gallium monophosphide (GaP) (space group R-3m), (0001) face, 6.4 Å film
functional: DFT (PBE)
average nearest-neighbour interatomic distance: 2.277 Å
geometric slab thickness excluding atomic radii: 6.094 Å
separation of the closest pair of atoms: 2.277 Å